Computed values

DFT (r2SCAN) gives PbSc2(SeO3)4 (space group P1) a Se 4p PDOS per atom integrated over occupied states of 2.1, a centre of gravity of the occupied Se 4p states with respect to the top of the valence band of -4.85 eV, an O 2p PDOS per atom integrated over occupied states of 4.9 and a centre of gravity of the occupied O 2p states with respect to the top of the valence band of -2.70 eV.
DFT (r2SCAN) predicts that InCuSr2 (space group Amm2) has a Cu 3d PDOS per atom integrated over occupied states of 9.8, a copper 3d band centre (filled states only, Fermi level at zero) of -2.79 eV, an In 5s PDOS per atom integrated over occupied states of 1.6, an indium 5s band centre (filled states only, Fermi level at zero) of -5.42 eV, an In 5p PDOS per atom integrated over occupied states of 3.3 and an indium 5p band centre (filled states only, Fermi level at zero) of -1.47 eV.
DFT (r2SCAN) predicts that PdNi2Rb2S4 (space group Fmmm) has a S 3p PDOS per atom integrated over occupied states of 4.7 and a centre of gravity of the occupied S 3p states with respect to the top of the valence band of -3.44 eV.
r²SCAN+U predicts that K2MnV2O7 (space group P-421m) has an O 2p PDOS per atom integrated over occupied states of 4.9 and a centre of gravity of the occupied O 2p states with respect to the top of the valence band of -3.25 eV.
DFT (r2SCAN) predicts that Sn2Ag3Ba (space group C2/m) has a Ba 5p PDOS per atom integrated over occupied states of 6.0, a barium 5p band centre (filled states only, Fermi level at zero) of -13.81 eV, an Ag 4d PDOS per atom integrated over occupied states of 9.8, a silver 4d band centre (filled states only, Fermi level at zero) of -4.88 eV, a Sn 5s PDOS per atom integrated over occupied states of 1.6 and a tin 5s band centre (filled states only, Fermi level at zero) of -7.32 eV.
DFT (r2SCAN) predicts that Cu5In2S7 (space group C2) has a Cu 3d PDOS per atom integrated over occupied states of 9.6, a copper 3d band centre (filled states only, Fermi level at zero) of -2.29 eV, an In 5s PDOS per atom integrated over occupied states of 1.0, an indium 5s band centre (filled states only, Fermi level at zero) of -6.78 eV, an In 5p PDOS per atom integrated over occupied states of 1.5 and a S 3p PDOS per atom integrated over occupied states of 4.8.
r²SCAN+rVV10 gives C6H12PN3S (space group R3m) a N 2p PDOS per atom integrated over occupied states of 3.3, a centre of gravity of the occupied N 2p states with respect to the top of the valence band of -4.32 eV, a S 3p PDOS per atom integrated over occupied states of 4.7 and a centre of gravity of the occupied S 3p states with respect to the top of the valence band of -1.81 eV.
DFT (r2SCAN) predicts that Co5TaTi4 (space group P4/mmm) has a Ti 3d PDOS per atom integrated over occupied states of 2.9, a titanium 3d band centre (filled states only, Fermi level at zero) of -2.34 eV, a Ta 5d PDOS per atom integrated over occupied states of 4.2, a tantalum 5d band centre (filled states only, Fermi level at zero) of -2.73 eV, a Co 3d PDOS per atom integrated over occupied states of 7.8 and a cobalt 3d band centre (filled states only, Fermi level at zero) of -2.69 eV.